DFT results

amorphous Al2O3 with 7.2 OH groups/nm², F atom (bonded to Ta, and to Al of the surface) of intact adsorbed TaF5, areal coverage of 0.90 per square nanometer | r²SCAN+rVV10 (remark: one small patch, and a learned potential made the glass; the surface is metastable, as it has a lower form; a bond of the surface opens) | d(F–Ta) 2.15 Å | adsorbate–surface F–Al bond length 1.79 Å | vertical offset Δz from the highest non-H atom of the pre-adsorption surface -0.2 Å